First-principles data

Q: What does HSE06 give for LaY5Sc2O12 (space group P1) (at 3 GPa)?
A: The E_onset (α = 10 μm⁻¹) is 6.485 eV, the reflectance R at λ = 589 nm is 10.20 %, the refractive index n (λ = 589 nm) is 1.938, the k (589 nm) is 0.000, the refractive index n (λ = 193 nm) is 2.624 and the k (193 nm) is 0.100.

Q: What does optPBE-vdW give for Mn₂Pd₃Ni (space group C2/m) (-2.4% uniaxial strain parallel to [010])?
A: The calculated band gap is 0.00 eV.

Task: estimate the HSE06 result for ScLiAlSn (space group Pmmm).
Answer: cell volume per atom 19.0 Å³ per atom

Task: estimate the HSE06 result for Bi₂TeO₆ (space group Cmce) (+2% strain along [010], no Poisson relaxation).
Answer: calculated minimum direct band gap 2.793 eV